Simulation summary

Within r2SCAN+rVV10, a slab model of the monoclinic ZrO2 (001) surface (P21/c, free-standing, 6 cation layers) (bare 2×1 supercell of 54 Å² with 1 Ge substituting for Zr, dopants in cation layer 2 from the surface) (remark: not checked against measurements) is found to have an average effective coordination number of Ge of 5.1, a mean Ge bond distance of 1.881 Å, a mean Ge Bader charge of 2.50 e and a mean change of the bond vectors well away from the dopants of 0.03 Å.